DFT results

Compound	Space group	Case	Functional	Remark	Result
ordered Ge0.5Si0.5O2	No. 20	-	DFT (PBE)	doubtful	average distance from each atom to its closest neighbor 1.655 Å
GeSb2Te4	-	2D form	HSE06@PBE	-	calculated E_gap 0.7 eV